First-principles data

## CdAlBSnO₆ [R3]
DFT-PBEsol results
ρ: 5.348 g/cm3
average nearest-neighbor distance: 1.681 Å
cell length a: 5.066 Å
c lattice constant: 15.29 Å
mean bond length between the Cd site and its 6 nearest neighbours: 2.337 Å

## Mg₃ZnSeS₂Te [Pmm2], Pmm2 ordering, 29% unlike pairs
PET-OMat-S (machine-learned potential) results
energy difference ΔE with respect to the Pmm2 arrangement having 57% dissimilar-atom pairs: -2.561 meV per atom

## P2OS2 [C2/m]
HSE06+D3 results
computed Eg^dir: 2.159 eV

## SrCa₅Se₆ [C2/m]
DFT-r2SCAN results
mean atomic volume: 27.0 Å³/atom

## UCuAs₂ [P4/nmm]
DFT-PBEsol results
mean atomic volume: 17.8 Å³/atom

## Li₈ZrSnO₈ [Amm2]
DFT-HSE06 results
conduction-band effective mass: 0.67 mₑ

## WO₃ [Pbcn], uniaxially strained by +2.4% along [001]
DFT-HSE06 results
remark: doubtful
conduction-band effective mass: 0.41 mₑ
experiment: unstrained WO3 (P21/c): electron mass = 0.9 m_e (298 K, approximate value)

## Ti3PbO [Cmcm], on the lattice of Zr3PbO
PBEsol+DMFT results
long-time d-shell moment in the paramagnet (maximum over sites): 0.420 μ_B
largest instantaneous d-shell moment m_inst: 1.691 μ_B
quasiparticle mass renormalization: 1.497

## FeAuAs₄ [P2/m]
DFT-PBEsol results
average first-shell bond length around the As site: 2.407 Å

## ZrNb2WS8 [P3m1]
DFT (LDA) results
average DOS within approximately ±0.4 eV of the Fermi level: 0.463 states/eV per atom

## Sc₉Al₃SO₂ [P-3m1]
SevenNet-l3i5 (machine-learned potential) results
remark: without LO-TO splitting
top zone-centre optical mode: 517 cm-1

## Eu₃Fe₂C₆ [P6₃/m]
PBE+U results
total magnetic moment per atom: 1.70 μB per atom

## AlBN₂ [R3m], in the unit cell of GaBN₂
DSH results
computed Eg^dir: 6.040 eV

## Cd₂Mg₄S₅Se [P3m1], [11-20], [0001] shear strain component = +3%
MS0 results
hole eff. mass (directional harmonic avg.): 0.499 mₑ

## Ba₂HgSbBi [Cmc2₁], +0.75% equibiaxial strain in (001)
DFT-HSE06 results
computed Eg^dir: 0.258 eV

## Pb2ZnReO6 [I4/m]
MACE-MPA-0 (machine-learned potential) results
mean atomic volume: 13.1 Å³/atom